First-principles data

ZnHgWO<sub>4</sub> (space group No. 9) by DFT-LDA → mixing energy relative to Zn<sub>2</sub>WO<sub>4</sub> and Hg<sub>2</sub>WO<sub>4</sub> in the C2/c structure -98.45 meV/atom, harmonic mean of the directional hole effective masses 0.498 m0